DFT results

Al1 Cu4 Ga3 O8 [P-3m1] by DFT (PBEsol) → theoretical lowest direct bandgap 1.543 eV
Bi1 Br1 O1 [Pnma], (001) biaxial strain, ε = +0.75% by DFT (r2SCAN) → theoretical lowest direct bandgap 3.311 eV; vs measured: unstrained Bi1 Br1 O1 (P4/nmm): smallest direct gap 3.0 eV (293 K, optical absorption)